DFT results

We ran DFT-PBE on PbBi [P4/mmm] and found that its DOS within ~0.2 eV of EF is 0.510 states/eV per atom and its Fermi-surface average of vF is 11.52 10⁵ m/s.
When a (101̄0)-oriented film of gallium(III) nitride (GaN) (roughly 11 angstroms thick) is calculated with DFT-PBEsol, the conduction band minimum below the vacuum level is 4.25 eV.